HSE06 hybrid DFT run on Mg2CdWO6 (P2_1) finished: theoretical band gap = 4.40 eV
r2SCAN meta-GGA run on KAg3Al2 (Cmcm) finished: volume per atom = 22.3 Å^3/atom